Task: estimate the GGA-PBEsol result for MgZrRu4 in F-43m (+2% biaxial strain in the (001) plane) (remark: without LO-TO splitting).
Answer: highest Γ-point phonon frequency 315 cm-1

Task: estimate the mBEEF result for GaHf<sub>2</sub>C in R3m.
Answer: mean density of states in a window of roughly ±0.2 eV centred on E<sub>F</sub> 0.250 states/eV per atom, ⟨v<sub>F</sub>⟩ 6.271 10⁵ m/s and total-energy difference E − E_P63/mmc 33.99 meV/atom

Q: What does HSE06 give for NiMgO<sub>2</sub> in I4<sub>1</sub>/amd (-1% isotropic strain within the (001) plane) (remark: not the ground state)?
A: The largest atomic spin magnetic moment is 1.746 μB, the elastic strain energy is 2.272 meV/atom and the ⟨σ<sub>∥</sub>⟩ (tension positive) is -4.063 GPa.

Q: What does LDA give for NiRh<sub>2</sub>InC in P4/mmm?
A: The mean density of states in a window of roughly ±0.2 eV centred on E<sub>F</sub> is 0.640 states/eV per atom.

Task: estimate the DD-RSH-CAM+SOC result for Mg2SrWO6 in C2/m (on the lattice of Cd2SrWO6).
Answer: calculated VBM–CBM gap 5.1 eV

Task: estimate the DD-r2SCANH result for wurtzite BeSe in P63mc (+4.5% shear strain between [1-100] and [11-20]).
Answer: calculated VBM–CBM gap 4.3 eV
As measured, unstrained BeSe (adamantine, F-43m) has a band gap of 4.3 eV (300 K).

Q: What does HSE06 give for ZrHf<sub>2</sub>Ba<sub>3</sub>O<sub>9</sub> in Cmmm?
A: The mean atomic volume is 15 Å³ per atom.

Task: estimate the r²SCAN result for CaYPtGa in Amm2.
Answer: formation enthalpy -0.9 eV per atom

Task: estimate the mBEEF result for HgBeGeTe<sub>4</sub> in I-4.
Answer: formation enthalpy -0.2 eV per atom

Q: What does MACE-MPA-0 (machine-learned potential) give for AlW<sub>3</sub>Ti<sub>4</sub> in Pmmm?
A: The formation enthalpy is -0.1 eV per atom.

Task: estimate the HISS result for Ga<sub>4</sub>SrBa<sub>3</sub>Si<sub>4</sub> in P-6m2 (-2.25% strain along the [0001] axis, no transverse cell relaxation).
Answer: mean density of states in a window of roughly ±0.4 eV centred on E<sub>F</sub> 0.337 states/eV per atom, elastic strain energy 3.898 meV/atom and σ<sub>uniaxial</sub> (tensile > 0) -2.118 GPa

Q: What does HSE06 give for Ti4NbWAl6 in C2/m?
A: The mean density of states in a window of roughly ±0.4 eV centred on E<sub>F</sub> is 0.497 states/eV per atom.

Q: What does HSE06 give for ordered GaP<sub>0.5</sub>As<sub>0.5</sub> in P3m1?
A: The a is 3.929 Å, the cell length c is 19.43 Å, the D<sub>calc</sub> is 4.706 g/cc, the average distance from each atom to its closest neighbor is 2.398 Å, the minimum first-shell coordination distance d<sub>min</sub> of P is 2.376 Å and the longest P–neighbour distance in the first coordination sphere is 2.396 Å.

Q: What does r²SCAN give for BaTaNO2 in P4mm?
A: The average electron effective mass is 0.51 m0.

Q: What does r²SCAN give for ZrCs<sub>2</sub>Br<sub>3</sub>Cl<sub>3</sub> in P1 (remark: doubtful)?
A: The hole effective mass (harmonic mean over directions) is 1.958 m0.

Task: estimate the HSE06 result for CoFBr in P21/m.
Answer: net magnetization 1.0 μB/atom

Q: What does r2SCAN-L give for Zn<sub>3</sub>CdSe<sub>3</sub>Te in Pmm2 ([010] axis strained uniaxially by -1.2%)?
A: The calculated smallest valence-to-conduction band gap at the same k-point is 1.047 eV.

Q: What does GGA-PBEsol give for RbBiSeTe in R3m (on the lattice of RbBiSTe)?
A: The static dielectric constant is 26.

Q: What does PBEsol+U give for NiSiO<sub>3</sub> (nickel metasilicate) in R-3 ([0001] axis strained uniaxially by -0.75%)?
A: The net magnetization is 0.4 μB/atom.

Q: What does HSE06 give for Al<sub>2</sub>In<sub>3</sub>P<sub>4</sub>Sb in R3m?
A: The calculated VBM–CBM gap is 0.3 eV.

Task: estimate the GW (G0W0 from HSE06) result for AuLaOS in Cmme.
Answer: calculated VBM–CBM gap 1.6 eV

Task: estimate the GGA-PBEsol result for ZnGaAlS2O2 in C2 (+1% biaxial strain in the (001) plane) (remark: without LO-TO splitting).
Answer: highest Γ-point phonon frequency 675 cm-1

Task: estimate the GGA-PBEsol result for W<sub>2</sub>MoN<sub>6</sub> in C222 (at 1 GPa) (remark: doubtful).
Answer: ε<sub>∞</sub> (isotropic average) 11.82 and directionally averaged long-wavelength refractive index 3.438

Q: What does GGA-PBEsol give for Sr<sub>4</sub>AsBiO in I4mm (keeping the Sr<sub>4</sub>SbBiO lattice) (remark: doubtful)?
A: The ε<sub>∞</sub> (isotropic average) is 8.984 and the directionally averaged long-wavelength refractive index is 2.997.